Simulation summary

formula  case  method  remark  result
reaction Ru(C2H5)Cp(CO)* → Ru(C2H5)(CO)* + (Cp)* on Ru(10-15)  -  harmonic transition-state theory on RPBE//rev-vdW-DF2  the barrier may be too low, as DFT didn't follow the whole path; the barrier may be far too high, as the path may not begin at the reactant's lowest pose  log₁₀ of the forward rate constant k_f (s⁻¹) at 200 °C 9.4; log₁₀ of the forward rate constant k_f (s⁻¹) at 300 °C 10.0; log₁₀ of the forward rate constant k_f (s⁻¹) at 400 °C 10.4; common logarithm of the rate constant of the back reaction in s⁻¹ per site, at 300 °C and unit coverages 5.7
MoCl₅* → MoCl₄* + Cl* on Mo(110) precovered with 14.3 Zn/nm²  surface cell area 1.12 nm²  harmonic transition-state theory on optB88-vdW//rev-vdW-DF2  the same calculation in rev-vdW-DF2 missed its lab check on clean surfaces' barriers; may be too fast, as any rise to the separated fragments isn't counted  log₁₀ of the forward rate constant k_f (s⁻¹) at 200 °C 11.3; log₁₀ of the forward rate constant k_f (s⁻¹) at 300 °C 11.5; log₁₀ of the forward rate constant k_f (s⁻¹) at 400 °C 11.7; log10 of the probability of reaction per surface impingement from the gas at 300 °C 0.0
the reaction CH3CHNCH3* → CH3CNCH3* + H* on Al-terminated θ-CuAl2(001)  -  harmonic transition-state theory on optB88-vdW//rev-vdW-DF2  the same calculation in rev-vdW-DF2 missed its lab check on barriers  log₁₀ of the forward rate constant k_f (s⁻¹) at 200 °C 3.0; log₁₀ of the forward rate constant k_f (s⁻¹) at 300 °C 4.9; log₁₀ of the forward rate constant k_f (s⁻¹) at 400 °C 6.2; common logarithm of the rate constant of the back reaction in s⁻¹ per site, at 300 °C and unit coverages 9.1; log10 of the probability of reaction per surface impingement from the gas at 300 °C 0.0
the reaction TiCpCl3* + Al(CH3)3* → Al(CH3)3Cl* + TiCpCl2* on Al-terminated γ-TiAl(110)  -  harmonic transition-state theory on rev-vdW-DF2  this method missed its lab check on barriers; only an estimate, as no saddle converged  log₁₀(k_1/s⁻¹), forward step, per site with θ = 1 for each adsorbed reactant, T = 200 °C 7.9; log₁₀(k_1/s⁻¹), forward step, per site with θ = 1 for each adsorbed reactant, T = 300 °C 8.5; log₁₀(k_1/s⁻¹), forward step, per site with θ = 1 for each adsorbed reactant, T = 400 °C 8.8; common logarithm of the rate constant of the back reaction in s⁻¹ per site, at 300 °C and unit coverages 3.7
N₂H₄(ads) → NH₂NH(ads) + H(ads) on Ir(111) at a NH precoverage of 3.9 nm⁻²  surface cell area 1.03 nm²  harmonic transition-state theory on r²SCAN+rVV10//rev-vdW-DF2  the same calculation in rev-vdW-DF2 missed its lab check on clean surfaces' barriers; the layer has a lower arrangement that the search missed; the search may have missed a lower arrangement of the layer  log₁₀ of the forward rate constant k_f (s⁻¹) at 200 °C 6.6; log₁₀ of the forward rate constant k_f (s⁻¹) at 300 °C 7.5; log₁₀ of the forward rate constant k_f (s⁻¹) at 400 °C 8.2; common logarithm of the rate constant of the back reaction in s⁻¹ per site, at 300 °C and unit coverages 7.3
Si₃H₈(a) → SiH₃SiH₂SiH₂(a) + H(a) on the Si-terminated (111) face of CoSi₂  -  harmonic transition-state theory on RPBE//rev-vdW-DF2  an adsorbed state has a lower form, perhaps behind a barrier; the saddle is mainly another motion than the bond's breaking; the reactant is unbound in this method, so this means little  log₁₀ of the forward rate constant k_f (s⁻¹) at 200 °C 8.9; log₁₀ of the forward rate constant k_f (s⁻¹) at 300 °C 9.6; log₁₀ of the forward rate constant k_f (s⁻¹) at 400 °C 10.0
elementary step SiFI* → SiI* + F* on Si-terminated MoSi₂(101̄1) (hexagonal phase)  -  harmonic transition-state theory on optB88-vdW//rev-vdW-DF2  the same calculation in rev-vdW-DF2 missed its lab check on barriers; the surface itself rearranges  log₁₀ of the forward rate constant k_f (s⁻¹) at 200 °C 6.3; log₁₀ of the forward rate constant k_f (s⁻¹) at 300 °C 7.4; log₁₀ of the forward rate constant k_f (s⁻¹) at 400 °C 8.1
CHOH(ads) → HCO(ads) + H(ads) on NiSi(111) with mixed Ni/Si termination  -  harmonic transition-state theory on optB88-vdW//rev-vdW-DF2  the same calculation in rev-vdW-DF2 missed its lab check on barriers  log₁₀ of the forward rate constant k_f (s⁻¹) at 200 °C 9.1; log₁₀ of the forward rate constant k_f (s⁻¹) at 300 °C 9.8; log₁₀ of the forward rate constant k_f (s⁻¹) at 400 °C 10.2; common logarithm of the rate constant of the back reaction in s⁻¹ per site, at 300 °C and unit coverages -2.0